compound  case  method  remark  result
gaseous MoCl5(NH2)  name: amidopentachloromolybdenum  B2GP-PLYP-D3(BJ)//ωB97X-D3(BJ)  not checked against measurements  ionization energy without geometry relaxation 10.40 eV; VEA 3.62 eV
gaseous Al(hfac)  name: (hexafluoroacetylacetonato)aluminium  B2GP-PLYP-D3(BJ)//ωB97X-D3(BJ)  not checked against measurements  ionization energy without geometry relaxation 8.29 eV; adiabatic ionization energy (AIE) 7.71 eV; VEA 1.62 eV; electron affinity (adiabatic) 2.19 eV; first VDE of the corresponding monoanion 2.66 eV
gaseous Zr(O)H  name: hydridooxozirconium  CCSD(T)//ωB97X-D3(BJ)  not checked against measurements  ionization energy without geometry relaxation 6.97 eV; adiabatic ionization energy (AIE) 6.96 eV
gaseous WF  name: tungsten monofluoride  r²SCAN-D4//ωB97X-D3(BJ)  not checked against measurements; includes a large, rough spin-orbit shift  ionization energy without geometry relaxation 8.32 eV; adiabatic ionization energy (AIE) 8.09 eV
gaseous Y(EtCp)  name: (ethylcyclopentadienyl)yttrium  B2GP-PLYP-D3(BJ)//ωB97X-D3(BJ)  not checked against measurements; a ground state's spin is unsure  ionization energy without geometry relaxation 5.42 eV; ionization energy (adiabatic, cation rearranged) 5.29 eV; VEA 0.22 eV
gaseous GeH2(SMe2)  name: (dimethyl sulfide)dihydridogermanium  r²SCAN-D4//ωB97X-D3(BJ)  not checked against measurements  ionization energy without geometry relaxation 7.78 eV; adiabatic ionization energy (AIE) 7.12 eV; electron affinity (adiabatic, anion in loosely held pieces) 0.44 eV; VDE of the anion (dissociated into weakly bound fragments) 1.59 eV
gaseous AgO  name: silver monoxide  PBE0-D3(BJ)//ωB97X-D3(BJ)  not checked against measurements  ionization energy without geometry relaxation 9.05 eV; adiabatic ionization energy (AIE) 8.93 eV; VEA 1.24 eV; electron affinity (adiabatic) 1.28 eV; first VDE of the corresponding monoanion 1.34 eV
gaseous IrF  name: iridium monofluoride  ωB97M-V//ωB97X-D3(BJ)  not checked against measurements; includes a large, rough spin-orbit shift  ionization energy without geometry relaxation 9.39 eV; adiabatic ionization energy (AIE) 9.34 eV; VEA 1.42 eV; electron affinity (adiabatic) 1.61 eV; first VDE of the corresponding monoanion 1.85 eV
gaseous Ge(allyl)2  name: bis(allyl)germanium  r²SCAN-D4//ωB97X-D3(BJ)  not checked against measurements  ionization energy without geometry relaxation 7.68 eV; adiabatic ionization energy (AIE) 7.23 eV; AEA with rearrangement upon electron attachment 0.59 eV; anion VDE (rearranged anion structure) 1.29 eV
gaseous Cr(CO)2  name: dicarbonylchromium  PBE0-D3(BJ)//ωB97X-D3(BJ)  -  ionization energy without geometry relaxation 6.06 eV; adiabatic ionization energy (AIE) 5.74 eV
gaseous AlMe2(NMe3)  name: dimethyl(trimethylamine)aluminium  CCSD(T)//ωB97X-D3(BJ)  not checked against measurements  ionization energy without geometry relaxation 5.64 eV; adiabatic ionization energy (AIE) 4.68 eV; electron affinity (adiabatic) 0.16 eV; first VDE of the corresponding monoanion 0.74 eV
gaseous GaMe2(GeH3)  name: (germyl)dimethylgallium  ωB97M-V//ωB97X-D3(BJ)  not checked against measurements  ionization energy without geometry relaxation 9.03 eV; adiabatic ionization energy (AIE) 8.12 eV; electron affinity (adiabatic) 0.42 eV; first VDE of the corresponding monoanion 1.21 eV
gaseous SiMe(CF3)  name: methyl(trifluoromethyl)silicon  CCSD(T)//ωB97X-D3(BJ)  not checked against measurements  ionization energy without geometry relaxation 9.51 eV; adiabatic ionization energy (AIE) 9.00 eV; VEA 1.18 eV; first VDE of the corresponding monoanion 1.49 eV
gaseous SiMe2(nBu)  name: butyldimethylsilicon  CCSD(T)//ωB97X-D3(BJ)  not checked against measurements  ionization energy without geometry relaxation 7.07 eV; adiabatic ionization energy (AIE) 5.81 eV; VEA 0.35 eV; first VDE of the corresponding monoanion 1.53 eV
gaseous MoOCl(OH)  name: chloro(hydroxo)oxomolybdenum  ωB97M-V//ωB97X-D3(BJ)  not checked against measurements  ionization energy without geometry relaxation 9.10 eV; adiabatic ionization energy (AIE) 8.73 eV; VEA 1.48 eV; electron affinity (adiabatic) 1.69 eV; first VDE of the corresponding monoanion 1.86 eV
gaseous BClBr  name: bromochloroboron  B2GP-PLYP-D3(BJ)//ωB97X-D3(BJ)  not checked against measurements  ionization energy without geometry relaxation 8.56 eV; VEA 0.69 eV; electron affinity (adiabatic) 1.37 eV; first VDE of the corresponding monoanion 2.25 eV